[HISS] Ta2Ba3NaO9 (P-3m1), neutral missing O atom (VO) (next to 1 Ta), 45 atoms per supercell: DOS within ~0.4 eV of EF = 0.385 states/eV per atom
[EAM (force field)] Pd4Cu5 (I4/mmm): V/N = 13.3 A^3/atom
[rVV10] KN2O2SF5 (P21/m), S-site P (PS), substitution level 1/4: total magnetization of the cell = 1 Bohr magnetons, maximum local spin moment = 0.216 Bohr magnetons
[r2SCAN+D4+SOC] GaZn2Ag (P4/mmm), (110) surface plane, film thickness 4.8 Å: DOS within ~0.2 eV of EF = 0.265 states/eV per atom
[DFT-PBEsol] SrMg6AlIn (P4mm): DOS within ~0.4 eV of EF = 0.417 states/eV per atom, GH = 20.70 GPa, E_Hill = 52.74 GPa, highest phonon frequency at q = 0 for the cell used in the calculation = 273.5 cm⁻¹, excess enthalpy over a mechanical mixture of P4/mmm SrMg6Al2 and P4/mmm SrMg6In2 = -0.810 meV atom⁻¹, ν (Hill average) = 0.274
[HSE06+D3(BJ)] Ga5InTeSe3S2 (Cm) (remark: doubtful: it includes the strain energy of another functional's geometry): excess enthalpy over a mechanical mixture of Cm InGa5TeSe5 and Cm InGa5TeS5 = 1.275 meV atom⁻¹
[DFT-HSE06] HgTl2SnI4 (C2/m), (010) surface, 11.6 Å film: valence band maximum below the vacuum level = 5.74 eV
[DFT-PBEsol] CrGe2 (Pnma), (001) surface, 12.3 Å film: WF = 3.96 eV
[DFT-r2SCAN] Ba2SrFeO6 (I4/m), (100) surface, 5.9 Å film: electron affinity χ = 3.31 eV
[SCAN+rVV10] Pt2HfMgSb2 (I-42d), (110) surface plane, film thickness 11.1 Å (remark: doubtful: it includes the strain energy of another functional's geometry): E_surf = 1.63 J m⁻²
[DFT-r2SCAN] Mo2WTa3 (P4/mmm), (101) surface plane, film thickness 6.1 Å: computed bandgap energy = 0.00 eV
[DFT-r2SCAN] Al4InPAs4 (Imm2), Al-site Si (SiAl) (site 2 of 4), substitution level 1/20 (remark: doubtful): substitutional energy = 2.11 eV
[DFT-PBEsol] KAt (Fm-3m): V/N = 46.4 A^3/atom
[DFT-PBEsol] Ba2V3O9 (P21), Y substituting for V (site 1 of 3), 1 in 6: total magnetization of the cell = 0.000 Bohr magnetons, maximum local spin moment = 0.000 Bohr magnetons
[DFT-PBEsol] Ni5Co6Ir (Immm): V/N = 10.8 A^3/atom
[r2SCAN+SOC] WNb5C3 (P3m1), W-site Ta (TaW), substitution level 1/4: DOS within ~0.4 eV of EF = 0.386 states/eV per atom
[DFT-r2SCAN] Sn8AuAg (P2/c): E_form = 0.09 eV per atom
[DFT-r2SCAN] AlGa4PSb4 (Imm2): cell length a = 4.248 Å, b-axis length = 4.255 Å, cell parameter along the c axis = 29.91 Å
[DFT-HSE06] NiBaO3 (P63mc), Ni-site Ru (RuNi), substitution level 1/6: computed HOMO-LUMO energy gap ΔEHL = 1.165 eV, total magnetization of the cell = 2 Bohr magnetons, maximum local spin moment = 1.643 Bohr magnetons
[WC] Cu4Ni2Ca (I4/mmm), Ni-site Fe (FeNi), substitution level 1/8: DOS within ~0.4 eV of EF = 0.624 states/eV per atom, spin polarization near the Fermi level = -18.17 %, total magnetization of the cell = 3.59 Bohr magnetons, maximum local spin moment = 2.780 Bohr magnetons
[DFT-r2SCAN] Sn8PdCuLa4 (Cm): V/N = 27.2 A^3/atom
[DFT-PBEsol] InNi2CoSb (P-6m2), neutral missing Sb atom (VSb), 30-atom supercell, referenced to the pure elements: energy of formation = 2.09 eV
[DFT-r2SCAN] YLa4Mg3 (P4/mmm), (110) surface plane, film thickness 10.9 Å: mean NN distance = 3.384 Å, film thickness measured between the outermost atomic centers = 8.507 Å, shortest interatomic distance d_min = 3.329 Å
[DFT-PBEsol] Pt2YMg, thin film exposing the (110) face, roughly 7 Å in thickness, outermost Mg sites occupied by Cd: WF = 3.98 eV
[DFT-r2SCAN] La5As4Sb (Immm), neutral missing As atom (VAs) (site 2 of 2), 50 atoms per supercell: DOS within ~0.4 eV of EF = 0.198 states/eV per atom
[DFT-PBEsol] InAl2GaMg2O8 (Cm): median energy of optical transitions = 10.01 eV, excess enthalpy over a mechanical mixture of R3m Mg2GaAl3O8 and R3m Mg2GaIn3O8 = 40.45 meV atom⁻¹
[DFT-HSE06] rhombohedral double perovskite TaBiBa2O6, O-site C (CO), substitution level 1/18: substitutional energy = 7.76 eV
[SevenNet-l3i5+D3(BJ) (machine-learned potential)] MgLa2GeO6 (R-3), Si substituting for Ge, 1 in 4: substitutional energy = -2.95 eV
[DFT-r2SCAN] CdPb2S3 (P-3m1), S-site Te (TeS) (next to 3 Cd and 3 Pb), substitution level 1/27: substitutional energy = 0.77 eV
[MACE-MPA-0 (machine-learned potential)] Ti3RhCu2 (P4/mmm): V/N = 14.7 A^3/atom
[DFT-r2SCAN] NiAl3 (Pnma), Cd substituting for Al (3-fold site), 1 in 24: DOS within ~0.4 eV of EF = 0.281 states/eV per atom
[DFT-HSE06] Zn2HgMgTe4 (I-4), Zn-site Ga (GaZn) (site 1 of 2), substitution level 1/8 (remark: doubtful): substitutional energy = 1.35 eV